Calculated properties

adsorbed CH₂CCHC(CH₂)OH on Ni–Si-terminated NiSi(010) (lattice constants ordered b < a < c) by detailed balance with unit sticking on r2SCAN+rVV10//rev-vdW-DF2 (remark: the same calculation in rev-vdW-DF2 missed its lab check on binding energies) => log10 of the desorption rate constant in s⁻¹ at 200 °C -22.0, log10 of the desorption rate constant in s⁻¹ at 300 °C -14.7, log10 of the desorption rate constant in s⁻¹ at 400 °C -9.6
Pt(111) with adsorbed AlH₃ by detailed balance with unit sticking on optB88-vdW//rev-vdW-DF2 (remark: the same calculation in rev-vdW-DF2 missed its lab check on binding energies) => log10 of the desorption rate constant in s⁻¹ at 200 °C -18.0, log10 of the desorption rate constant in s⁻¹ at 300 °C -12.1, log10 of the desorption rate constant in s⁻¹ at 400 °C -7.9
Ir(100) with adsorbed CF₂O by detailed balance with unit sticking on rev-vdW-DF2 (remark: this method missed its lab check on binding energies) => log10 of the desorption rate constant in s⁻¹ at 200 °C 10.4, log10 of the desorption rate constant in s⁻¹ at 300 °C 11.5, log10 of the desorption rate constant in s⁻¹ at 400 °C 12.2
AlH₂Cl adsorbate on Al/Cu-terminated η2-CuAl(001) slab (axes b < c < a) by detailed balance with unit sticking on rev-vdW-DF2 (remark: this method missed its lab check on binding energies) => log10 of the desorption rate constant in s⁻¹ at 200 °C -4.7, log10 of the desorption rate constant in s⁻¹ at 300 °C -0.9, log10 of the desorption rate constant in s⁻¹ at 400 °C 1.6
atomic I adsorbed on Al-terminated Ni2Al3(10-11) by detailed balance with unit sticking on RPBE//rev-vdW-DF2 (remark: the same calculation in rev-vdW-DF2 missed its lab check on binding energies) => log10 of the desorption rate constant in s⁻¹ at 200 °C -17.1, log10 of the desorption rate constant in s⁻¹ at 300 °C -11.7, log10 of the desorption rate constant in s⁻¹ at 400 °C -7.9
CH₃CH(CH₃)NCHCH₃ on Al-terminated NiAl(100) by detailed balance with unit sticking on optB88-vdW//rev-vdW-DF2 (remark: the same calculation in rev-vdW-DF2 missed its lab check on binding energies) => log10 of the desorption rate constant in s⁻¹ at 200 °C -7.9, log10 of the desorption rate constant in s⁻¹ at 300 °C -3.3, log10 of the desorption rate constant in s⁻¹ at 400 °C 0.0
CH3CHCH2 adsorbed on Si/Ti-terminated Ti5Si3(0001) by detailed balance with unit sticking on RPBE//rev-vdW-DF2 (remark: the same calculation in rev-vdW-DF2 missed its lab check on binding energies; the program warned about an electronic state) => log10 of the desorption rate constant in s⁻¹ at 200 °C 8.6, log10 of the desorption rate constant in s⁻¹ at 300 °C 10.1, log10 of the desorption rate constant in s⁻¹ at 400 °C 11.2
Ru(tmm)(CO)3 adsorbed on Al/Ru-terminated RuAl(110), tmm: trimethylenemethane by detailed balance with unit sticking on rev-vdW-DF2 (remark: this method missed its lab check on binding energies; a pose with a barely broken bond is lower; some starts fell apart, so it may be short-lived) => log10 of the desorption rate constant in s⁻¹ at 200 °C -13.8, log10 of the desorption rate constant in s⁻¹ at 300 °C -8.1, log10 of the desorption rate constant in s⁻¹ at 400 °C -4.1